First-principles data

Calculations on Li₂BeSiSe₄ [I4̄, No. 82] with PET-OMat-S (machine-learned potential) yield a modulus of rigidity (Hill average) of 20.19 GPa, a Hill-averaged Young's modulus of 51.88 GPa, a c11 of 63.27 GPa, a c12 of 22.21 GPa, a c13 of 34.50 GPa and a c33 of 52.93 GPa. With MACE-MPA-0 (machine-learned potential), we obtain for Y₆SbP₂S₃ [C2/m, No. 12] a bulk elastic modulus of 76 GPa. With GGA-PBEsol, we obtain for a thin (101̄1)-oriented layer of PtAg (approximately 9 Å in thickness, {20-21}-oriented with respect to the parent hexagonal axes) an electron work function of 4.78 eV. With TASK, we obtain for Te_Br in a sheet of Sr₂SeBr₂ (site fraction 1/14) an ionisation energy of 6.43 eV.